First-principles data

Q: What does r2SCAN give for ordered NiSb0.75As0.25 in P-6m2?
A: The mean Bader charge (Ni) is -0.13 e, the mean Bader charge (Sb) is 0.25 e and the mean Bader charge (As) is -0.24 e.

Task: estimate the r2SCAN result for Ni2Rh4GaAl in P4/mmm.
Answer: states at the Fermi level 0.84 per eV per atom

Task: estimate the r²SCAN+U result for K2ZnCoF6 in Fm-3m.
Answer: mean spins with what they induce (Co) 3 μB

Task: estimate the r²SCAN+rVV10 result for C6H6CuN2O4 in C2/c.
Answer: shear modulus 11.3 GPa, Young's modulus 29.6 GPa, Poisson ratio 0.32, density 2.11 g/cm³, hydrostatic bulk modulus 23.3 GPa and universal anisotropy index 3.2